Relaxed structures from a DFT study of SiMe3Cl adsorbed on bare Si(111), with adatoms and rest atoms (2×2)

They can include metastable forms and reference structures, such as a clean host or a free molecule. Learned potentials proposed many of the starting structures, and made any amorphous part.

A slab (C3ClH21Si76), relaxed in r2SCAN+rVV10 with the first 36 atoms held:
101
Lattice="13.3149 0 0 -6.6574 11.531 0 0 0 31" pbc="T T F"
H 2.221 0.004 5
H 8.894 0.004 5.002
H 5.543 1.939 5.002
H 12.199 1.91 5.002
H 2.236 3.848 5.002
H 8.879 3.847 5
H -1.115 5.782 5.002
H 5.541 5.754 5.002
H -4.421 7.691 5.002
H 2.221 7.691 5
H -1.116 9.598 5.002
H 5.543 9.626 5.002
Si 2.219 0 6.497
Si 8.877 0 6.497
Si -1.11 1.922 6.497
Si 5.548 1.922 6.497
Si 2.219 3.844 6.497
Si 8.877 3.844 6.497
Si -1.11 5.766 6.497
Si 5.548 5.766 6.497
Si -4.438 7.687 6.497
Si 2.219 7.687 6.497
Si -1.11 9.609 6.497
Si 5.548 9.609 6.497
Si 0 0 7.282
Si 6.657 0 7.282
Si 3.329 1.922 7.282
Si 9.986 1.922 7.282
Si 0 3.844 7.282
Si 6.657 3.844 7.282
Si -3.329 5.766 7.282
Si 3.329 5.766 7.282
Si 0 7.687 7.282
Si 6.657 7.687 7.282
Si -3.329 9.609 7.282
Si 3.329 9.609 7.282
Si 0.071 0.001 9.626
Si 3.295 1.863 9.626
Si 9.951 1.985 9.625
Si 6.729 3.847 9.626
Si 9.951 5.706 9.625
Si 3.296 5.83 9.626
Si 0.072 7.689 9.625
Si 3.295 9.549 9.625
Si -3.364 9.672 9.626
Si 6.658 0.002 9.668
Si 0.001 3.846 9.668
Si 6.659 7.689 9.668
Si 11.096 0.002 10.062
Si 4.44 3.846 10.066
Si -2.218 7.688 10.06
Si 4.454 0.002 10.517
Si 1.103 1.937 10.517
Si 7.76 1.911 10.517
Si -2.203 3.845 10.516
Si 1.104 5.754 10.516
Si 7.761 5.781 10.52
Si 4.455 7.69 10.521
Si 1.103 9.624 10.515
Si 7.76 9.598 10.519
Si 11.101 0.003 12.329
Si 4.442 3.85 12.335
Si -2.219 7.693 12.326
Si 4.299 0.003 12.921
Si 1.182 1.803 12.921
Si 7.839 2.051 12.921
Si 10.953 3.846 12.919
Si 7.841 5.649 12.925
Si 1.185 5.893 12.92
Si 4.3 7.694 12.925
Si 1.183 9.487 12.919
Si -5.479 9.73 12.922
Si 8.984 0.003 13.438
Si 12.151 1.831 13.447
Si 5.495 2.019 13.449
Si 2.331 3.847 13.449
Si -1.16 5.86 13.437
Si -1.161 9.516 13.446
Si 5.498 5.679 13.451
Si -4.327 7.691 13.454
Si 5.495 9.707 13.456
Si 2.219 0.001 14.025
Si 8.878 3.848 14.033
Si 2.222 7.691 14.033
Si 11.091 0 14.723
Si 4.444 3.852 14.732
Si -2.217 7.683 14.721
Cl 6.744 7.755 16.25
H -3.795 9.633 16.744
H 6.899 11.102 16.75
H -3.569 8.131 17.666
C -4.052 9.11 17.669
H 5.502 10.508 17.674
C 6.59 10.608 17.675
Si 7.42 8.955 17.833
H -3.645 9.687 18.504
H -6.443 11.254 18.511
H 7.385 7.081 19.441
H 5.845 7.945 19.446
C 6.928 8.07 19.391
H 7.249 8.638 20.268

A slab (C3ClH21Si76), relaxed in r2SCAN+rVV10 with the first 36 atoms held:
101
Lattice="13.3149 0 0 -6.6574 11.531 0 0 0 31" pbc="T T F"
H 2.221 0.004 5
H 8.894 0.004 5.002
H 5.543 1.939 5.002
H 12.199 1.91 5.002
H 2.236 3.848 5.002
H 8.879 3.847 5
H -1.115 5.782 5.002
H 5.541 5.754 5.002
H -4.421 7.691 5.002
H 2.221 7.691 5
H -1.116 9.598 5.002
H 5.543 9.626 5.002
Si 2.219 0 6.497
Si 8.877 0 6.497
Si -1.11 1.922 6.497
Si 5.548 1.922 6.497
Si 2.219 3.844 6.497
Si 8.877 3.844 6.497
Si -1.11 5.766 6.497
Si 5.548 5.766 6.497
Si -4.438 7.687 6.497
Si 2.219 7.687 6.497
Si -1.11 9.609 6.497
Si 5.548 9.609 6.497
Si 0 0 7.282
Si 6.657 0 7.282
Si 3.329 1.922 7.282
Si 9.986 1.922 7.282
Si 0 3.844 7.282
Si 6.657 3.844 7.282
Si -3.329 5.766 7.282
Si 3.329 5.766 7.282
Si 0 7.687 7.282
Si 6.657 7.687 7.282
Si -3.329 9.609 7.282
Si 3.329 9.609 7.282
Si 0.071 0.003 9.625
Si 3.293 1.863 9.625
Si 9.952 1.986 9.626
Si 6.728 3.846 9.626
Si 9.952 5.705 9.626
Si 3.293 5.829 9.626
Si 0.071 7.689 9.626
Si 3.294 9.55 9.625
Si -3.363 9.673 9.626
Si 6.659 0.003 9.667
Si 0.001 3.846 9.668
Si 6.659 7.69 9.666
Si 11.096 0.002 10.063
Si 4.438 3.845 10.064
Si -2.22 7.689 10.062
Si 4.455 0.003 10.515
Si 1.103 1.937 10.518
Si 7.761 1.911 10.517
Si -2.202 3.846 10.52
Si 1.103 5.754 10.52
Si 7.76 5.781 10.516
Si 4.455 7.689 10.515
Si 1.102 9.625 10.515
Si 7.76 9.599 10.515
Si 11.099 0.007 12.331
Si 4.442 3.852 12.332
Si -2.211 7.689 12.331
Si 4.296 0.008 12.919
Si 1.183 1.805 12.921
Si 7.84 2.048 12.921
Si 10.959 3.848 12.924
Si 7.841 5.645 12.919
Si 1.182 5.889 12.925
Si 4.3 7.692 12.918
Si 1.186 9.491 12.918
Si -5.476 9.739 12.919
Si 8.989 0.003 13.447
Si 12.155 1.834 13.449
Si 5.496 2.021 13.446
Si 5.497 5.676 13.447
Si -4.33 7.692 13.439
Si -1.16 9.524 13.44
Si 5.495 9.708 13.446
Si 2.329 3.847 13.451
Si -1.161 5.861 13.456
Si 2.22 0.005 14.032
Si 8.879 3.846 14.029
Si 2.224 7.692 14.025
Si 11.103 0.009 14.728
Si 4.434 3.846 14.729
Si -2.223 7.7 14.723
Cl 0.176 3.489 16.268
H 0.203 6.803 16.572
H -2.614 5.229 16.672
C 0.401 6.386 17.561
C -2.31 4.892 17.666
H 1.483 6.273 17.652
H 10.529 3.924 17.838
Si -0.463 4.762 17.808
H 0.072 7.114 18.308
H -2.703 5.6 18.4
H 1.131 3.823 19.446
C 0.048 3.952 19.401
H -0.415 2.971 19.511
H -0.255 4.567 20.253

A slab (C3ClH21Si76), relaxed in r2SCAN+rVV10 with the first 36 atoms held:
101
Lattice="13.3149 0 0 -6.6574 11.531 0 0 0 31" pbc="T T F"
H 2.221 0.004 5
H 8.894 0.004 5.002
H 5.543 1.939 5.002
H 12.199 1.91 5.002
H 2.236 3.848 5.002
H 8.879 3.847 5
H -1.115 5.782 5.002
H 5.541 5.754 5.002
H -4.421 7.691 5.002
H 2.221 7.691 5
H -1.116 9.598 5.002
H 5.543 9.626 5.002
Si 2.219 0 6.497
Si 8.877 0 6.497
Si -1.11 1.922 6.497
Si 5.548 1.922 6.497
Si 2.219 3.844 6.497
Si 8.877 3.844 6.497
Si -1.11 5.766 6.497
Si 5.548 5.766 6.497
Si -4.438 7.687 6.497
Si 2.219 7.687 6.497
Si -1.11 9.609 6.497
Si 5.548 9.609 6.497
Si 0 0 7.282
Si 6.657 0 7.282
Si 3.329 1.922 7.282
Si 9.986 1.922 7.282
Si 0 3.844 7.282
Si 6.657 3.844 7.282
Si -3.329 5.766 7.282
Si 3.329 5.766 7.282
Si 0 7.687 7.282
Si 6.657 7.687 7.282
Si -3.329 9.609 7.282
Si 3.329 9.609 7.282
Si 0.069 0.001 9.625
Si 3.294 1.862 9.625
Si 9.952 1.984 9.625
Si 6.729 3.846 9.627
Si 9.951 5.706 9.625
Si 3.296 5.83 9.627
Si 0.071 7.691 9.627
Si 3.293 9.548 9.623
Si -3.363 9.672 9.626
Si 6.66 0.002 9.668
Si 0.001 3.847 9.666
Si 6.658 7.69 9.668
Si 4.439 3.845 10.065
Si -2.219 7.688 10.065
Si 4.435 11.529 10.063
Si 4.456 0.002 10.516
Si 1.102 1.937 10.513
Si 7.761 1.911 10.519
Si -2.203 3.846 10.513
Si 1.103 5.755 10.516
Si 7.76 5.781 10.518
Si 4.455 7.691 10.521
Si 1.104 9.625 10.52
Si 7.76 9.599 10.518
Si 4.446 3.852 12.333
Si -2.213 7.696 12.333
Si 4.44 11.529 12.325
Si 4.298 0.006 12.92
Si 1.183 1.802 12.913
Si 7.843 2.049 12.924
Si 10.957 3.848 12.914
Si 7.845 5.646 12.922
Si 1.182 5.891 12.92
Si 4.3 7.697 12.927
Si 1.186 9.492 12.926
Si -5.475 9.737 12.923
Si 12.149 1.826 13.428
Si 5.497 2.02 13.449
Si 2.331 3.847 13.444
Si 5.499 5.68 13.448
Si -1.161 5.862 13.446
Si -4.326 7.693 13.448
Si -1.16 9.522 13.449
Si 8.994 0.006 13.454
Si 5.497 9.715 13.459
Si 2.22 0.006 14.028
Si 8.885 3.847 14.032
Si 2.22 7.688 14.033
Si 11.116 0.027 14.734
Si 4.44 3.848 14.73
Si -2.216 7.689 14.73
H 0.017 3.443 15.52
C -0.271 3.855 16.492
H -1.356 3.987 16.498
H 0.197 4.84 16.584
H 2.305 1.844 16.742
Cl 12.568 0.93 17.697
C 2.105 2.333 17.699
H 2.702 3.248 17.75
Si 0.3 2.736 17.863
H 2.439 1.664 18.494
C -0.125 3.444 19.527
H -1.195 3.643 19.606
H 0.407 4.386 19.685
H 0.152 2.76 20.331

A slab (C3ClH21Si76), relaxed in r2SCAN+rVV10 with the first 36 atoms held:
101
Lattice="13.3149 0 0 -6.6574 11.531 0 0 0 31" pbc="T T F"
H 2.221 0.004 5
H 8.894 0.004 5.002
H 5.543 1.939 5.002
H 12.199 1.91 5.002
H 2.236 3.848 5.002
H 8.879 3.847 5
H -1.115 5.782 5.002
H 5.541 5.754 5.002
H -4.421 7.691 5.002
H 2.221 7.691 5
H -1.116 9.598 5.002
H 5.543 9.626 5.002
Si 2.219 0 6.497
Si 8.877 0 6.497
Si -1.11 1.922 6.497
Si 5.548 1.922 6.497
Si 2.219 3.844 6.497
Si 8.877 3.844 6.497
Si -1.11 5.766 6.497
Si 5.548 5.766 6.497
Si -4.438 7.687 6.497
Si 2.219 7.687 6.497
Si -1.11 9.609 6.497
Si 5.548 9.609 6.497
Si 0 0 7.282
Si 6.657 0 7.282
Si 3.329 1.922 7.282
Si 9.986 1.922 7.282
Si 0 3.844 7.282
Si 6.657 3.844 7.282
Si -3.329 5.766 7.282
Si 3.329 5.766 7.282
Si 0 7.687 7.282
Si 6.657 7.687 7.282
Si -3.329 9.609 7.282
Si 3.329 9.609 7.282
Si 0.071 0.002 9.625
Si 3.294 1.861 9.626
Si 9.952 1.985 9.627
Si 6.728 3.845 9.625
Si 9.952 5.706 9.624
Si 3.293 5.827 9.627
Si 0.073 7.689 9.623
Si 3.292 9.549 9.627
Si -3.361 9.67 9.624
Si 6.658 0.001 9.668
Si 0 3.847 9.668
Si 6.657 7.688 9.666
Si 11.095 0.001 10.065
Si 4.438 3.844 10.064
Si -2.215 7.687 10.063
Si 4.454 0 10.518
Si 1.102 1.938 10.516
Si 7.76 1.91 10.518
Si -2.204 3.846 10.518
Si 1.101 5.755 10.521
Si 7.76 5.779 10.513
Si 4.454 7.688 10.516
Si 1.101 9.623 10.521
Si 7.76 9.597 10.512
Si 11.098 0.008 12.334
Si 4.44 3.85 12.333
Si -2.206 7.696 12.324
Si 4.297 0.003 12.922
Si 1.183 1.802 12.92
Si 7.838 2.05 12.923
Si 10.953 3.852 12.923
Si 7.841 5.649 12.912
Si 1.178 5.892 12.927
Si 4.297 7.692 12.92
Si 1.178 9.489 12.928
Si -5.474 9.734 12.912
Si 8.984 0.003 13.448
Si 12.153 1.835 13.449
Si 5.493 2.018 13.448
Si 2.328 3.847 13.449
Si 5.498 5.677 13.444
Si -4.319 7.69 13.426
Si 5.496 9.707 13.445
Si -1.169 5.868 13.455
Si -1.17 9.517 13.46
Si 2.218 0.001 14.027
Si 8.874 3.852 14.031
Si 2.223 7.69 14.034
Si 11.098 0.004 14.731
Si 4.441 3.848 14.73
Si -2.251 7.695 14.734
H 7.029 7.87 15.526
H 7.297 6.383 16.45
C 6.851 7.38 16.488
H 5.768 7.269 16.605
H -6.023 10.605 16.782
Cl -3.685 8.422 17.701
C 6.976 10.174 17.735
H 5.885 10.225 17.792
Si 7.54 8.411 17.874
H -5.926 10.79 18.536
C 7.155 7.664 19.53
H 7.528 6.641 19.593
H 6.075 7.643 19.693
H 7.609 8.241 20.338

A slab (C3ClH21Si76), relaxed in r2SCAN+rVV10 with the first 36 atoms held:
101
Lattice="13.3149 0 0 -6.6574 11.531 0 0 0 31" pbc="T T F"
H 2.221 0.004 5
H 8.894 0.004 5.002
H 5.543 1.939 5.002
H 12.199 1.91 5.002
H 2.236 3.848 5.002
H 8.879 3.847 5
H -1.115 5.782 5.002
H 5.541 5.754 5.002
H -4.421 7.691 5.002
H 2.221 7.691 5
H -1.116 9.598 5.002
H 5.543 9.626 5.002
Si 2.219 0 6.497
Si 8.877 0 6.497
Si -1.11 1.922 6.497
Si 5.548 1.922 6.497
Si 2.219 3.844 6.497
Si 8.877 3.844 6.497
Si -1.11 5.766 6.497
Si 5.548 5.766 6.497
Si -4.438 7.687 6.497
Si 2.219 7.687 6.497
Si -1.11 9.609 6.497
Si 5.548 9.609 6.497
Si 0 0 7.282
Si 6.657 0 7.282
Si 3.329 1.922 7.282
Si 9.986 1.922 7.282
Si 0 3.844 7.282
Si 6.657 3.844 7.282
Si -3.329 5.766 7.282
Si 3.329 5.766 7.282
Si 0 7.687 7.282
Si 6.657 7.687 7.282
Si -3.329 9.609 7.282
Si 3.329 9.609 7.282
Si 0.056 0.024 9.607
Si 6.682 0.007 9.642
Si 3.284 1.887 9.605
Si 9.95 1.991 9.623
Si 6.744 3.871 9.642
Si 3.291 5.82 9.617
Si 0.01 7.689 9.647
Si 6.664 7.662 9.633
Si -3.322 9.598 9.636
Si 3.268 9.563 9.635
Si 0 3.83 9.68
Si 9.974 5.745 9.652
Si 11.087 0.007 10.065
Si 4.451 3.85 10.06
Si 4.46 0.019 10.36
Si -2.207 7.654 10.383
Si 4.459 7.695 10.447
Si 7.74 9.603 10.363
Si 7.759 1.918 10.512
Si -2.21 3.844 10.509
Si 1.1 5.761 10.482
Si 1.065 9.614 10.546
Si 1.116 1.917 10.557
Si 7.783 5.804 10.574
Si 11.075 0.035 12.336
Si 4.463 3.867 12.33
Si 4.423 0.048 12.689
Si -2.217 7.675 12.708
Si -5.561 9.64 12.696
Si 4.414 7.697 12.827
Si 7.844 2.078 12.916
Si 10.99 3.832 12.895
Si 1.1 5.741 12.873
Si 1.182 1.793 13.009
Si 7.857 5.772 13.011
Si 1.01 9.649 12.984
Si 5.508 2.038 13.407
Si 5.488 9.745 13.409
Si 8.995 0.046 13.472
Si 12.141 1.822 13.486
Si 2.382 3.82 13.483
Si 5.511 5.664 13.463
Si 2.202 7.702 13.58
Si -1.146 5.747 13.676
Si -4.366 7.868 13.658
Si -1.343 9.644 13.661
Si -4.328 11.348 13.664
Si 8.889 3.881 13.969
Si 4.466 3.835 14.753
Si 4.444 11.527 14.759
Si -3.368 9.639 15.337
Cl 2.471 7.678 15.661
H 0.327 3.595 16.051
Si -1.055 5.677 16.067
H 1.361 5.027 16.193
H -0.155 8.022 16.303
H 10.578 3.877 16.532
C 0.412 4.588 16.503
H 9.83 5.468 16.611
C -2.575 4.91 16.84
C -0.871 7.381 16.815
H -1.837 7.893 16.829
H 0.445 4.452 17.588
H -2.432 4.928 17.926
H -0.54 7.277 17.854

A slab (C3ClH21Si76), relaxed in r2SCAN+rVV10 with the first 36 atoms held:
101
Lattice="13.3149 0 0 -6.6574 11.531 0 0 0 31" pbc="T T F"
H 2.221 0.004 5
H 8.894 0.004 5.002
H 5.543 1.939 5.002
H 12.199 1.91 5.002
H 2.236 3.848 5.002
H 8.879 3.847 5
H -1.115 5.782 5.002
H 5.541 5.754 5.002
H -4.421 7.691 5.002
H 2.221 7.691 5
H -1.116 9.598 5.002
H 5.543 9.626 5.002
Si 2.219 0 6.497
Si 8.877 0 6.497
Si -1.11 1.922 6.497
Si 5.548 1.922 6.497
Si 2.219 3.844 6.497
Si 8.877 3.844 6.497
Si -1.11 5.766 6.497
Si 5.548 5.766 6.497
Si -4.438 7.687 6.497
Si 2.219 7.687 6.497
Si -1.11 9.609 6.497
Si 5.548 9.609 6.497
Si 0 0 7.282
Si 6.657 0 7.282
Si 3.329 1.922 7.282
Si 9.986 1.922 7.282
Si 0 3.844 7.282
Si 6.657 3.844 7.282
Si -3.329 5.766 7.282
Si 3.329 5.766 7.282
Si 0 7.687 7.282
Si 6.657 7.687 7.282
Si -3.329 9.609 7.282
Si 3.329 9.609 7.282
Si 0.065 0.01 9.629
Si 3.305 1.881 9.613
Si 9.943 1.986 9.631
Si 6.72 3.846 9.615
Si 9.942 5.705 9.631
Si 3.299 5.821 9.616
Si 0.077 7.682 9.631
Si 3.298 9.541 9.631
Si -3.353 9.671 9.629
Si 6.667 0.005 9.668
Si -0.001 3.855 9.668
Si 6.651 7.676 9.668
Si 11.089 0.001 10.066
Si 4.443 3.852 10.075
Si -2.215 7.683 10.066
Si 4.458 0.013 10.502
Si 1.11 1.946 10.501
Si 7.753 1.919 10.531
Si -2.205 3.845 10.518
Si 1.113 5.752 10.531
Si 7.753 5.773 10.532
Si 4.451 7.68 10.532
Si 1.103 9.622 10.518
Si 7.757 9.593 10.485
Si 11.087 0.002 12.337
Si 4.443 3.852 12.302
Si -2.211 7.68 12.337
Si 4.418 0.038 12.904
Si 1.152 1.924 12.903
Si 7.813 2.056 12.94
Si 10.944 3.853 12.924
Si 7.801 5.627 12.941
Si 1.202 5.872 12.939
Si 4.301 7.647 12.941
Si 1.194 9.483 12.925
Si -5.53 9.64 12.884
Si 8.968 0.012 13.446
Si -1.145 5.851 13.447
Si 12.132 1.834 13.455
Si 5.472 2.115 13.527
Si 2.424 3.875 13.526
Si 5.456 5.608 13.519
Si -4.321 7.647 13.456
Si -1.15 9.502 13.455
Si 5.455 9.69 13.458
Si 2.22 0.005 13.718
Si 8.874 3.844 14.038
Si 2.22 7.685 14.038
Si 11.073 0.002 14.737
Si -2.206 7.669 14.737
Si 4.45 3.868 14.924
Si -4.443 11.53 16.104
H 4.535 0.871 16.403
H 0.279 1.538 16.4
H 1.798 2.445 16.381
H -4.863 9.078 16.352
H 6.936 9.983 16.416
H -2.133 10.633 16.38
C 1.322 1.524 16.722
C -5.329 9.997 16.717
C -2.676 11.517 16.723
Cl 4.449 3.87 17.008
H 1.336 1.534 17.816
H -5.296 9.974 17.811
H -2.676 11.507 17.817
